First-principles data

crystal; space group; system; theory; remark; hole effective mass m_h* harmonically averaged over directions [m0]
ordered In0.5Ga0.5Te; -; ultrathin sheet; PBE; doubtful; 2.181
HfZrSnO6; P3m1, trigonal; -; PBE; -; 0.992